Simulation summary

* MoS₈W₃ in P-6m2, +1.5% biaxial strain in the (0001) plane: GFN1-xTB (tight binding) volume 17.6 Å³ per atom
* Mg2CdZn2Te5 in Imm2, -0.75% biaxial strain in the (010) plane: PET-MAD-S 1.6+D3(BJ) (machine-learned potential) volume 30.9 Å³ per atom
* K₆Se₄Zn in P6₃mc, at 0.5 GPa: PET-MAD-S 1.6 (machine-learned potential) volume 31.5 Å³ per atom
* SSeSn in Cm, -1.2% biaxial strain in the (100) plane: PET-OMAD-S+D3(BJ) (machine-learned potential) volume 22.1 Å³ per atom